Simulation summary

ωB97M-V//r²SCAN+rVV10 predicts that the reaction O-H* + Zr(NMe2)4 → O-Zr(NMe2)3* + HNMe2 (Zr(NMe2)4 = tetrakis(dimethylamido)zirconium) at a full inhibitor layer of (dimethylamino)trimethylsilane (bound by SiMe3(NMe2) + H* → SiC3H9* + C2H7N; 3.0 per nm²), less one molecule per cell, on hydroxylated monoclinic ZrO2 (-111) surface with a bridging OH density of 4.5 nm⁻² (1.33 nm² cell) (remark: not checked against measurements; a higher saddle may lie on the way; an unconfirmed saddle) has an apparent barrier (transition state vs. separated reactants) of -0.95 eV, a surface reaction barrier starting from the adsorbed state of 0.53 eV and a transition-state destabilization by the inhibitor (positive if raised), inhibited minus uninhibited surface at their respective best sites of 1.76 eV. r²SCAN+rVV10 predicts that the reaction HfCp(NMe2)3 → C11H22HfN3* + H* (by C-H scission; HfCp(NMe2)3 = (cyclopentadienyl)tris(dimethylamido)hafnium) at a full inhibitor layer of 1-octanethiol (bound by OctSH → C8H17S* + ½ H2; 6.1 per nm²) on bare Cu(111) (1.48 nm² cell) (remark: not checked against measurements; a structure isn't fully relaxed; a surface atom is drawn up, over an unknown barrier; from a constrained structure, not a true saddle; its electronic state is in doubt) has an apparent barrier (transition state vs. separated reactants) of 4.71 eV, a surface reaction barrier starting from the adsorbed state of 5.18 eV and a transition-state destabilization by the inhibitor (positive if raised), inhibited minus uninhibited surface at their respective best sites of 5.35 eV. optB88-vdW//r²SCAN+rVV10 predicts that the reaction MoO2Cl2 → MoO2Cl2* (between the inhibitors) at a full inhibitor layer of butylamine (bound by BuNH2 → C4H10N* + ½ H2; 5.9 per nm²) on bare Mo(110) surface (1.54 nm² cell) (remark: not checked against measurements; the inhibitors move aside, over an unknown barrier; the top may be a constrained point on the way into the layer) has an apparent barrier (transition state vs. separated reactants) of 1.48 eV. HSE06-D3(BJ)//r²SCAN+rVV10 predicts that the reaction N-H* + TiBr4 → N-TiBr3* + HBr on amorphous Si3N4 with 4.3 NH2 and 4.3 NH per nm² (1.16 nm² cell) (remark: r2SCAN+rVV10 missed its lab check on barriers; its edge-sharing tetrahedra may be unusually reactive; one patch of a glass that a learned potential made; the saddle may be that of another motion; the slab has a lower form) has an apparent barrier (transition state vs. separated reactants) of -0.82 eV. HSE06-D3(BJ)//r²SCAN+rVV10 predicts that the reaction O-[C6H11]* + MoCl5 → O-MoCl4* + [C6H11]Cl at a full inhibitor layer of 3-hexyne (bound by hexyne + H* → C6H11*; 2.7 per nm²) on amorphous TiO2 with 4.1 OH/nm² (1.46 nm² cell) (remark: not checked against measurements; an unconfirmed saddle; one patch of a glass that a learned potential made) has an apparent barrier (transition state vs. separated reactants) of 0.33 eV and a surface reaction barrier starting from the adsorbed state of 1.64 eV. r²SCAN+rVV10 predicts that the reaction MoCl5 → MoCl4* + Cl* on disordered RuO2 layer on Ru(0001), with 3.8 OH per nm² (a model of ruthenium's native oxide) (1.57 nm² cell) (remark: this method missed its lab check on barriers; a lower path may exist; one patch of a glass that a learned potential made; other bonds change too) has an apparent barrier (transition state vs. separated reactants) of -2.25 eV. r²SCAN+rVV10 predicts that the reaction Mo(cht)(CO)3 → Mo(cht)(CO)2* + CO (Mo(cht)(CO)3 = tricarbonyl(cycloheptatriene)molybdenum) at a full inhibitor layer of (dimethylamino)trimethylsilane (bound by SiMe3(NMe2) + H* → SiC3H9* + C2H7N; 2.7 per nm²), less one molecule per cell, on amorphous Al2O3 with 7.2 OH/nm² (1.11 nm² cell) (remark: not checked against measurements; an unconfirmed saddle; one patch of a glass that a learned potential made; the slab has a lower form) has an apparent barrier (transition state vs. separated reactants) of 0.56 eV, a surface reaction barrier starting from the adsorbed state of 1.58 eV and a transition-state destabilization by the inhibitor (positive if raised), inhibited minus uninhibited surface at their respective best sites of 0.37 eV. ωB97M-V//r²SCAN+rVV10 with a CCSD(T) cluster correction gives the reaction O-H* + AlCl3 → O-AlCl2* + HCl on methyl-terminated amorphous SiO2 with residual OH (2.8 Si-CH3 and 1.4 OH per nm²), a model of SiOCH (1.45 nm² cell) (remark: r2SCAN+rVV10 missed its lab check on barriers; a lower path may exist; one patch of a glass that a learned potential made; the slab may have a lower form) an apparent barrier (transition state vs. separated reactants) of -0.59 eV. r²SCAN+rVV10 predicts that the reaction Sc-O + H2O → Sc-OH + H-O of one molecule with one Sc-O bond in a-Sc2O3 (at one 2.31 Å bond picked as typical, with the attacked Sc bonded to 7 O, and the leaving O to 4 Sc at angles of 90°, 100° and 132° to the bond) (remark: barely checked against measurements; a learned potential made the glass; other bonds change too; probably about 0.2 eV too low, to judge by coupled cluster on molecules; the search is unsure in glasses with a metal; a higher saddle may lie on the way) has a transition-state energy relative to the gas-phase molecule and pristine glass of 1.62 eV. RPBE//r²SCAN+rVV10 gives the reaction Ru(PhEt)(Et-chd) → Ru(PhEt)* + Et-chd* (Ru(PhEt)(Et-chd) = (1-ethyl-1,4-cyclohexadiene)(ethylbenzene)ruthenium) on TiN (100), bare (1.16 nm² cell) (remark: r2SCAN+rVV10 missed its lab check on barriers; a lower path may exist; crowded by its periodic images; other bonds change too; the saddle may be that of another motion) an apparent barrier (transition state vs. separated reactants) of 2.50 eV. optB88-vdW//r²SCAN+rVV10 gives the reaction MoO2Cl2 → MoOCl2* + O* at a full inhibitor layer of ethanol (bound by EtOH → C2H5O* + ½ H2; 5.7 per nm²), less one molecule per cell, on bare Ru(0001) surface (1.57 nm² cell) (remark: not checked against measurements; the inhibitors move aside, over an unknown barrier; the top may be a constrained point on the way into the layer) an apparent barrier (transition state vs. separated reactants) of -0.82 eV and a transition-state destabilization by the inhibitor (positive if raised), inhibited minus uninhibited surface at their respective best sites of 1.65 eV. r²SCAN+rVV10 predicts that the reaction [C4H9S]* + Ru(EtCp)2 → EtCp* + [C4H9S]Ru(EtCp) (Ru(EtCp)2 = bis(ethylcyclopentadienyl)ruthenium) at a full inhibitor layer of butanethiol (bound by BuSH + OH* → C4H9S* + H2O; 3.1 per nm²), less one molecule per cell, on amorphous Ta2O5 with 4.7 OH per nm² (1.27 nm² cell) (remark: not checked against measurements; from a constrained structure, not a true saddle; one patch of a glass that a learned potential made; the products lie above the transition state; the slab has a lower form) has an apparent barrier (transition state vs. separated reactants) of 1.01 eV. HSE06-D3(BJ)//r²SCAN+rVV10 gives the reaction MoO2Cl2 → MoO2Cl* + Cl* at a full inhibitor layer of butanethiol (bound by BuSH + OH* → C4H9S* + H2O; 5.2 per nm²) on amorphous InGaZnO4 with 6.9 OH/nm² (1.16 nm² cell) (remark: not checked against measurements; an unconfirmed saddle; one patch of a glass that a learned potential made; the slab has a lower form) an apparent barrier (transition state vs. separated reactants) of 0.03 eV and a surface reaction barrier starting from the adsorbed state of 0.53 eV. PBE0-D3(BJ) on r²SCAN+rVV10 geometries predicts that the reaction B-O + HF → B-F + H-O of one molecule with one B-O bond in BPSG with an atomic ratio B:P:Si = 3:2:14 (modeled as Si28B6P4O75) (at one 1.37 Å bond picked for a low transition state, with the attacked B bonded to 3 O, and the leaving O to 1 B and 1 Si at an angle of 127° to the bond) (remark: barely checked against measurements; the glass is a bond-switching model; probably about 0.2 eV too low, to judge by coupled cluster on molecules) has a transition-state energy relative to the gas-phase molecule and pristine glass of 0.65 eV and an E_act with respect to the molecule's most favorable state next to the bond of 1.02 eV. rev-vdW-DF2//r²SCAN+rVV10 predicts that the etch step (*Si)SiCl3 + Cl(g) → *Si• + SiCl4(g) (Cl• breaking the last Si-Si back bond; once the site has reacted with 2 Cl2) on Si(100)-(2×1), with one Cl on each dimer atom (1.18 nm² cell) (remark: r2SCAN+rVV10 missed its lab check on barriers; includes the strain of a crowded layer; semilocal DFT tends to lower or remove radicals' barriers; without the halogen atom's spin-orbit coupling) has an energy of the transition state relative to the isolated reactants of -0.14 eV. PBE0-D3(BJ) on r²SCAN+rVV10 geometries predicts that the reaction Si-O + HF → Si-F + H-O of one molecule with one Si-O bond in amorphous Si2N2O (at one 1.61 Å bond picked as typical, with the attacked Si bonded to 3 O and 1 N, and the leaving O to 2 Si at an angle of 122° to the bond) (remark: barely checked against measurements; a learned potential made the glass; other bonds change too; probably about 0.2 eV too low, to judge by coupled cluster on molecules; the highest of 2 saddles; the attacked bond doesn't fully break) has a transition-state energy relative to the gas-phase molecule and pristine glass of 1.45 eV and an E_act with respect to the molecule's most favorable state next to the bond of 1.69 eV.